DFT results

We ran transition-state theory on optB88-vdW//r²SCAN+rVV10 on the reaction Ru(EtCp)2 → C14H17Ru* + H* (by C-H scission, on the surface's metal atoms; Ru(EtCp)2 = bis(ethylcyclopentadienyl)ruthenium) at a full inhibitor layer of 1-octanethiol (bound by OctSH → C8H17S* + ½ H2; 5.6 per nm²), less one molecule per cell, on pristine TiN(100) (1.78 nm² supercell, gas pressure 10 Pa) (remark: not checked against measurements; from a constrained structure, not a true saddle; the reference layer relaxed to a lower form; with estimated vibrations) and found that its Arrhenius activation energy at 250 °C, relative to the adsorbed state is 2.96 eV, its base-10 logarithm of the unimolecular rate constant from the adsorbed state in s⁻¹ at 250 °C is -15.0 and its base-10 logarithm of the reactive sticking coefficient, 250 °C is -26.7.

We ran transition-state theory on r²SCAN+rVV10 on H2 adsorbed on Ru(cymene)(chd)-dosed a-HfO2, 6.7 OH/nm², i.e. O-H* + Ru(cymene)(chd) → O-Ru(cymene)(chd·H)* (surface cell area 1.19 nm²) (remark: not checked against measurements; one patch of a glass that a learned potential made) and found that its log10(k_des/s⁻¹) for molecular desorption at 450 °C is 13.2.

We ran transition-state theory on r²SCAN+rVV10 on the reaction O-H* + Ru(tmm)(CO)3 → O-Ru(CO)3(tmm·H)* (Ru(tmm)(CO)3 = tricarbonyl(trimethylenemethane)ruthenium) at a full inhibitor layer of (dimethylamino)trimethylsilane (bound by SiMe3(NMe2) + H* → SiC3H9* + C2H7N; 2.5 per nm²), less one molecule per cell, on α-cristobalite SiO2(101) with 4.9 Q³ silanols per nm² (1.63 nm² supercell, gas pressure 10 Pa) (remark: not checked against measurements; the product can fall back, so it assumes a further step that takes 1 s; with estimated vibrations) and found that its lg(r_net / s⁻¹) per site, competing pathways excluded, T = 150 °C is -7.4, its lg(r_net / s⁻¹) per site, competing pathways excluded, T = 250 °C is -8.4 and its lg(r_net / s⁻¹) per site, competing pathways excluded, T = 350 °C is -9.3.

We ran transition-state theory on rev-vdW-DF2//r²SCAN+rVV10 on the reaction AlH3(NMe3) → AlH2(NMe3)* + H* (AlH3(NMe3) = trihydrido(trimethylamine)aluminium) at a full inhibitor layer of butanethiol (bound by BuSH → C4H9S* + ½ H2; 5.7 per nm²) on clean Ru(0001) (1.57 nm² supercell, gas pressure 10 Pa) (remark: not checked against measurements; from a constrained structure, not a true saddle; other bonds change too; the inhibitors move aside, over an unknown barrier; the top may be a constrained point on the way into the layer; with estimated vibrations) and found that its lg(r_net / s⁻¹) per site, competing pathways excluded, T = 150 °C is -28.2, its lg(r_net / s⁻¹) per site, competing pathways excluded, T = 250 °C is -22.9 and its lg(r_net / s⁻¹) per site, competing pathways excluded, T = 350 °C is -19.2.

When the reaction Ru(tmm)(CO)3 → Ru(tmm)(CO)2* + CO* (Ru(tmm)(CO)3 = tricarbonyl(trimethylenemethane)ruthenium) at a full inhibitor layer of hexafluoroacetylacetone (enol) (bound by Hhfac → C5HO2F6* + ½ H2; 2.7 per nm²), less one molecule per cell, on bare Cu(111) (1.48 nm² cell) is calculated with rev-vdW-DF2//r²SCAN+rVV10 (remark: not checked against measurements; the inhibitors move aside, over an unknown barrier), the ETS(inhibited) − ETS(uninhibited), each at its best site is -0.06 eV.